Task: estimate the r2SCAN+rVV10 result for La4RhPS2 [P2/m].
Answer: free-carrier plasma frequency 2.33 eV, rms Fermi velocity ⟨v_F²⟩^(1/2) 2.65 ×10⁵ m/s, ρ0λ product 26.0 ×10⁻¹⁶ Ω m², lowest free-carrier plasma energy 1.50 eV, highest plasma frequency ωp in any direction 3.11 eV and best-axis ρλ 15.3 ×10⁻¹⁶ Ω m²

Q: What does r²SCAN give for ScZrFe [C2/m]?
A: The free-carrier plasma frequency is 2.00 eV, the rms Fermi velocity ⟨v_F²⟩^(1/2) is 1.92 ×10⁵ m/s, the ρ0λ product is 25.9 ×10⁻¹⁶ Ω m², the lowest free-carrier plasma energy is 1.43 eV, the highest plasma frequency ωp in any direction is 2.41 eV and the best-axis ρλ is 18.4 ×10⁻¹⁶ Ω m².

Task: estimate the r²SCAN result for C1 Mg2 Y3 [#65].
Answer: free-carrier plasma frequency 2.32 eV, rms Fermi velocity ⟨v_F²⟩^(1/2) 2.89 ×10⁵ m/s, ρ0λ product 29.7 ×10⁻¹⁶ Ω m², lowest free-carrier plasma energy 1.44 eV, highest plasma frequency ωp in any direction 3.02 eV and best-axis ρλ 20.0 ×10⁻¹⁶ Ω m²

Task: estimate the r²SCAN result for Hf4 N8 Sc3 [#12].
Answer: free-carrier plasma frequency 3.84 eV, rms Fermi velocity ⟨v_F²⟩^(1/2) 7.88 ×10⁵ m/s, ρ0λ product 26.6 ×10⁻¹⁶ Ω m², lowest free-carrier plasma energy 3.53 eV, highest plasma frequency ωp in any direction 4.13 eV and best-axis ρλ 23.4 ×10⁻¹⁶ Ω m²

Task: estimate the r²SCAN result for SrCa2Ga [Cmcm].
Answer: free-carrier plasma frequency 1.39 eV, rms Fermi velocity ⟨v_F²⟩^(1/2) 2.69 ×10⁵ m/s, ρ0λ product 76.0 ×10⁻¹⁶ Ω m², lowest free-carrier plasma energy 1.24 eV, highest plasma frequency ωp in any direction 1.46 eV and best-axis ρλ 72.5 ×10⁻¹⁶ Ω m²

Q: What does r²SCAN give for Cu3GeSe3S [Cm]?
A: The free-carrier plasma frequency is 2.92 eV, the rms Fermi velocity ⟨v_F²⟩^(1/2) is 3.40 ×10⁵ m/s, the ρ0λ product is 21.7 ×10⁻¹⁶ Ω m², the lowest free-carrier plasma energy is 2.86 eV, the highest plasma frequency ωp in any direction is 3.03 eV and the best-axis ρλ is 19.8 ×10⁻¹⁶ Ω m².

Task: estimate the r²SCAN result for Fe2 Ge1 Ni6 [#12].
Answer: free-carrier plasma frequency 4.70 eV, rms Fermi velocity ⟨v_F²⟩^(1/2) 3.75 ×10⁵ m/s, ρ0λ product 12.4 ×10⁻¹⁶ Ω m², lowest free-carrier plasma energy 3.97 eV, highest plasma frequency ωp in any direction 5.09 eV and best-axis ρλ 9.29 ×10⁻¹⁶ Ω m²

Task: estimate the r²SCAN result for B2 Ca3 Pd1 Pt6 [#166].
Answer: free-carrier plasma frequency 3.22 eV, rms Fermi velocity ⟨v_F²⟩^(1/2) 5.81 ×10⁵ m/s, ρ0λ product 29.3 ×10⁻¹⁶ Ω m², lowest free-carrier plasma energy 2.81 eV, highest plasma frequency ωp in any direction 3.91 eV and best-axis ρλ 21.4 ×10⁻¹⁶ Ω m²

Task: estimate the r²SCAN result for Hf2V4Al3C3 [C2/c].
Answer: free-carrier plasma frequency 2.12 eV, rms Fermi velocity ⟨v_F²⟩^(1/2) 2.15 ×10⁵ m/s, ρ0λ product 25.8 ×10⁻¹⁶ Ω m², lowest free-carrier plasma energy 1.72 eV, highest plasma frequency ωp in any direction 2.48 eV and best-axis ρλ 19.8 ×10⁻¹⁶ Ω m²

Q: What does r²SCAN give for WMo2PtN [P4/mmm]?
A: The free-carrier plasma frequency is 5.64 eV, the rms Fermi velocity ⟨v_F²⟩^(1/2) is 5.02 ×10⁵ m/s, the ρ0λ product is 8.04 ×10⁻¹⁶ Ω m², the lowest free-carrier plasma energy is 5.46 eV, the highest plasma frequency ωp in any direction is 5.73 eV and the best-axis ρλ is 7.81 ×10⁻¹⁶ Ω m².

Task: estimate the r2SCAN+rVV10 result for Pd1 Se2 Tl2 [#55].
Answer: free-carrier plasma frequency 0.76 eV, rms Fermi velocity ⟨v_F²⟩^(1/2) 2.79 ×10⁵ m/s, ρ0λ product 250 ×10⁻¹⁶ Ω m², lowest free-carrier plasma energy 0.54 eV, highest plasma frequency ωp in any direction 0.90 eV and best-axis ρλ 184 ×10⁻¹⁶ Ω m²

Task: estimate the r²SCAN result for Mo1 Ni1 Pd4 [#10].
Answer: free-carrier plasma frequency 4.59 eV, rms Fermi velocity ⟨v_F²⟩^(1/2) 3.75 ×10⁵ m/s, ρ0λ product 9.77 ×10⁻¹⁶ Ω m², lowest free-carrier plasma energy 2.87 eV, highest plasma frequency ωp in any direction 5.77 eV and best-axis ρλ 6.34 ×10⁻¹⁶ Ω m²